First-principles data

compound  symmetry  system  functional  remark  result  lab value
CrZrN2  P4/mmm  -  DFT-PBEsol  -  formation energy from the elements -1.14 eV/atom  -
Mo3WS8  Pmm2  -  GFN1-xTB (tight binding)  doubtful: it relaxed to a cell whose proportions differ from the given one's by over 8%  B0 56 GPa  -
GaInY2O6  P-6m2  -  DFT-PBE  -  mass per unit volume 5.592 g/cm³; average nearest-neighbor distance 2.081 Å; a-axis lattice constant 3.625 Å; c 11.96 Å; ⟨dNN⟩ (Y site, 6-fold coordination) 2.309 Å  -
WTiO5  Pm  at a pressure of 5 GPa  DFT-PBEsol  -  mean atomic volume 11.5 Å³ per atom  -
cubic SrTiO3  Pm-3m  +0.5% biaxial strain in the (001) plane  GW (G₀W₀@PBE)  -  calculated band-gap energy 3.15 eV  unstrained SrTiO3 (cubic perovskite, Pm-3m): band gap = 3.2 eV
GaScN2  I4_1/amd  -  DFT-PBE  doubtful: it includes the strain energy of another functional's geometry  formation energy from the elements -0.90 eV/atom  -
Ag2PtH2  Immm  +1.5% uniaxial deformation along [010], cell otherwise fixed  DFT-PBEsol  -  average nearest-neighbor distance 1.785 Å; minimum distance from Pt to its nearest neighbors 1.682 Å; maximum distance from Pt to its first-shell neighbors 1.682 Å  -
TiSTe  P-6m2  -  DFT (LDA)  -  magnetization M 0.01 μB per atom  -